Within Boltzmann equation in the hybrid HSE06, LaLuSc2O6 (space group Pmc21) (temperature: 300) is found to have a mean lattice thermal conductivity in HSE06 at 300 K of 1.97 W/(m K), a lattice thermal conductivity in its worst direction at 300 K by the Boltzmann equation in HSE06 of 1.69 W/(m K), a ratio of the best direction's lattice thermal conductivity to the worst's at 300 K by the Boltzmann equation in HSE06 of 1.28, a mean width of the phonons, as a share of their frequency, at 300 K by the Boltzmann equation in HSE06 of 4.70 % and a share of the lattice thermal conductivity that is tunnelling between modes at 300 K by the Boltzmann equation in HSE06 of 27.00 %.

When VOF (rutile, P42/mnm) is measured, the density is 4.41 g/cm³ (X-ray density, X-ray cell). vanadium(III) oxyfluoride (space group Pnma) was studied in r2SCAN+U, where its density equals 3.92 g/cm³ and its energy above competing phases equals 32 meV/atom.

The (112) surface of Tl2NiMnO6 (space group P21/c) was studied in r2SCAN+U, where its surface energy equals 1.11 J/m².

Within DFT (r2SCAN), TcAlSi (space group P4/nmm) is found to have a volume of 13.4 Å³ per atom.

YWB4 (space group Pbam) was studied in r2SCAN, from the elastic constants, where its longitudinal sound speed of a polycrystal equals 7.81 km/s, its shear sound speed of a polycrystal equals 4.99 km/s and its Debye temperature from the elastic constants equals 743 K.

Within r2SCAN+rVV10, KNa3InGa3BiSb15 (space group Pm) is found to have a density of 5.43 g/cm³, an energy above competing phases of 17 meV/atom and a cohesive energy of 2.75 eV/atom.

TeSe (space group P1) was studied in r2SCAN+rVV10, where its magnetic moment equals 0.00 μB per atom.

Ga3AsP3H3 (space group P63mc) (no spin) was studied in HSEsol, where its calculated band gap equals 2.08 eV.

Within hybrid DFT (HSE06), Ag2HgSiTe4 (space group I-42m) is found to have a calculated least direct gap of 0.68 eV.

indium(III) bromide (space group P-3) was studied in hybrid DFT (HSE06), where its calculated band gap equals 2.51 eV.

Within r2SCAN+U, NiTeO3 (space group Pnma) is found to have a volume of 11.7 Å³ per atom.

Within DFT (r2SCAN), Ca7LaPt2 (space group C2/m) is found to have a bulk modulus of 21 GPa.

Within DFT (r2SCAN), a (105) slab of Cs2Rb4O (space group I4/mmm) (remark: perhaps lowered by a distortion) is found to have a surface energy of 0.09 J/m².

PaZr5N6 (space group C2/m) was studied in isotropic Eliashberg theory in r2SCAN, where its superconducting temperature by isotropic Eliashberg theory equals 6.5 K.

HfPo2O6 (space group Immm) was studied in hybrid DFT (HSE06), where its calculated band gap equals 3.27 eV.

The (100) surface of MgCd7Te8 (space group F-43m) was studied in r2SCAN+rVV10, where its surface energy equals 0.45 J/m².

Re4PS8Br2 (space group P-1) was studied in r2SCAN+rVV10, where its calculated band gap equals 1.44 eV.

Within DFT (r2SCAN), a (211) slab of InPaO3 (space group Pm-3m) is found to have a surface energy of 0.63 J/m².

Within r2SCAN+U, LiPdCrO4 (space group P2/m) is found to have a largest atomic moment of 2.44 μB, a magnetisation of 0.00 T and a lead of parallel spins over the best other order of -17 meV per magnetic atom.

titanium pyrophosphate (space group Pc) was studied in r2SCAN+rVV10, where its shear modulus equals 35 GPa and its Young's modulus equals 89 GPa.

Within r2SCAN+rVV10, NaGe3P3 (space group Pmc21) (temperature: 300) is found to have a lattice thermal conductivity along c at 300 K by the Boltzmann equation in r2SCAN of 1.93 W/(m K).

Co2P (space group Pnma) was studied in DFT (r2SCAN), where its bulk modulus equals 205 GPa.

Na8PdGa (space group P4/nmm) was studied in DFT (r2SCAN), where its density equals 1.84 g/cm³, its energy above competing phases equals 26 meV/atom, its cohesive energy equals 1.67 eV/atom and its states at Fermi level equals 0.39 per eV per atom.

A (10-17) slab of La3Cu3BiSb3 (space group R3m) was studied in DFT (r2SCAN), where its surface energy equals 0.47 J/m².